Computed values

compound; space group; functional; result
C16H13N3O4S2; P-1; r2SCAN+rVV10; effective mass of holes in the b direction 2.0 m_0
CsK₂CdBr₅; I4/mcm; r2SCAN+rVV10; "mh* (ab plane) 4.7 m_0; mh* along c 2.6 m_0"
BaSeS₂; C2/c; r2SCAN+rVV10; "hole effective mass at 19 degrees from the crystallographic c direction 0.53 m_0; mh* (19° from a*) 0.87 m_0; effective mass of holes in the b direction 6.7 m_0"
gold monosulfide; C2/m; r2SCAN+rVV10; "mh* (33° from a*) 0.41 m_0; effective mass of holes in the b direction 0.87 m_0; hole effective mass at 33 degrees from the crystallographic c direction 1.5 m_0"
AcScO₃; Imma; r²SCAN; "a-axis hole effective mass 0.87 m_0; mh* along c 2.0 m_0; effective mass of holes in the b direction 2.8 m_0"
Rb₃KAu₂H₆; P3̄m1; r²SCAN; "mh* (ab plane) 5.9 m_0; mh* along c 2.8 m_0"
Rb₂Ni₂PoO₆; C2/m; r2SCAN+U; "mh* (2° from a*) 11 m_0; effective mass of holes in the b direction 20 m_0; hole effective mass at 2 degrees from the crystallographic c direction 39 m_0"
HfZr₃S₈; R3̄m; r2SCAN+rVV10; "mh* (ab plane) 1.9 m_0; mh* along c 0.43 m_0"